First-principles data

Compound  Space group  Theory  Remark  Alloy formation enthalpy from the Pmm2 parent compounds Mg<sub>2</sub>HgZnTe<sub>4</sub> and Mg<sub>2</sub>HgZnSe<sub>4</sub> [meV/atom]
Mg2HgZnTeSe3  Pmm2  r2SCAN+D3(BJ)  doubtful: it includes the strain energy of another functional's geometry  14.71